Calculated properties

compound & symmetry & case & theory & remark & ⁶³Cu quadrupole coupling constant C$_Q$ [MHz] \\
\hline
alpha-quartz SiO$_2$ & No. 154 & substitutional copper impurity at the silicon site ($\mathrm{Cu_{Si}}$), charge -2, spin 1/2, about C2 symmetry, nucleus: Cu with 4 O at 1.87 to 1.93 Å, part of the defect and with the most spin & DD-PBE0 on HSE06 geometries & not checked against measurements & 140 \\